{"formula": "NbRhPb", "sg": "F-43m", "xc": "hybrid DFT (HSE06)", "remark": "doubtful: it includes the strain energy of another functional's geometry", "energy of formation [eV per atom]": -0.36}
{"formula": "ZrNi2P2", "sg": "I4/mmm", "xc": "DFT (r2SCAN)", "energy of formation [eV per atom]": -0.91}
{"formula": "KTlSr2Br6", "sg": "R3", "xc": "hybrid DFT (HSE06)", "energy of formation [eV per atom]": -2.00}
{"formula": "BaZnGa2Mg", "sg": "I-4m2", "xc": "DFT (LDA)", "energy of formation [eV per atom]": -0.34}
{"formula": "SrZrO3", "sg": "C2/m", "xc": "SCAN+rVV10", "energy of formation [eV per atom]": -3.60, "experiment": "SrZrO3 (Pnma): formation enthalpy = -1767.3 kJ/mol (298 K)"}
{"formula": "GeO2", "sg": "I-4m2", "xc": "DFT (r2SCAN)", "energy of formation [eV per atom]": -1.73, "experiment": "GeO2 (phase not stated): formation enthalpy = -580 kJ/mol (298 K)"}
{"formula": "Ba2Zn2PSbF2", "sg": "P4mm", "xc": "TM", "energy of formation [eV per atom]": -1.89}
{"formula": "CaAg3B", "sg": "P-6m2", "xc": "MACE-MPA-0 (machine-learned potential)", "energy of formation [eV per atom]": 0.26}
{"formula": "Ta5NbN6", "sg": "Imm2", "xc": "LAK", "energy of formation [eV per atom]": -1.29}
{"formula": "SrSnSe2", "sg": "Cm", "xc": "LAK", "energy of formation [eV per atom]": -1.35}
{"formula": "Ga7As2Sb5", "sg": "R3m", "xc": "PET-OMAD-S+D3(BJ) (machine-learned potential)", "energy of formation [eV per atom]": -0.10}
{"formula": "Rb2PdCdHgCl8", "sg": "Cm", "xc": "mBEEF", "energy of formation [eV per atom]": -1.36}